Calculated properties

Formula  Space group  System  Method  Remark  Result
tetragonal Pd3Ni3GeSi5  P4mm, No. 99  -  optPBE-vdW  -  density of states within about 0.4 eV of the Fermi level 0.312 states/eV per atom
monoclinic Sc2MnNi2  C2/m, No. 12  Pt_Ni defect, sublattice concentration 1/12  HSE06  doubtful: it includes the strain energy of another functional's geometry  substitution energy -1.9 eV